Simulation summary

| formula | case | theory | remark | result |
|---|---|---|---|---|
| O vacancy with added NH near the interface of Al2O3 on As-terminated In0.5Ga0.5As(001) | located 1.0 Å into the amorphous Al2O3 film from interface 1, the upper As-terminated (001) In0.5Ga0.5As surface | HSE06 hybrid DFT | one site in one model; includes a wider rearrangement of the stack; not checked against measurements | dissociation energy into the defect plus a free NH radical (positive if bound), charge 0 conserved 5.52 eV; binding energy (positive if bound) relative to a free NH radical, Fermi level at the VBM of In0.5Ga0.5As 5.52 eV; binding energy relative to an isolated NH radical (positive if bound), EF at the middle of the In0.5Ga0.5As gap 5.52 eV; Eb(NH) relative to the isolated NH radical, Eb > 0 if bound, EF = EC of In0.5Ga0.5As 5.52 eV |
| O vacancy with added NH near the interface of orthorhombic HfO2(100) on amorphous SiO2 | 0.7 Å from interface 1, on the orthorhombic HfO2 side | HISS | one site in one model; a lower state of another sort isn't counted; the passivant doesn't stay bonded at the defect; includes a wider rearrangement of the stack; its depth differs with its charge; not checked against measurements | binding energy (positive if bound) relative to a free NH radical (Fermi level at the VBM of orthorhombic HfO2) 11.64 eV |
| an O vacancy with added NH near the interface of amorphous SiO2 on β-Ga2O3(-201) | 1.0 Å into the β-Ga2O3 from interface 1 | HISS | one site in one model; the passivant doesn't stay bonded at the defect; includes a wider rearrangement of the stack; an unsure charge correction; not checked against measurements | binding energy (positive if bound) relative to a free NH radical (Fermi level at the VBM of β-Ga2O3) 11.73 eV |
| O vacancy complexed with NH near the amorphous SiO2/monolayer MoS2 interface | z = 1.8 Å into amorphous SiO2, with z = 0 at interface 1 | HSE06+D3(BJ) | one site in one model; not checked against measurements | dissociation energy into the defect plus a free NH radical (positive if bound), charge 0 conserved 6.96 eV; binding energy (positive if bound) relative to a free NH radical (Fermi level at mid-gap of monolayer MoS2) 6.96 eV; binding energy (positive if bound) relative to a free NH radical (Fermi level at the CBM of monolayer MoS2) 6.96 eV |
| vacant O site with NH introduced, near the interface of amorphous SiO2 on amorphous InGaZnO4 | z = 1.6 Å into amorphous SiO2, with z = 0 at interface 1 | HSE06 hybrid DFT | one site in one model; a nearby site is lower; a lower state of another sort isn't counted; the passivant doesn't stay bonded at the defect; not checked against measurements | dissociation energy into the defect plus a free NH radical (positive if bound), charge +1 conserved 5.26 eV |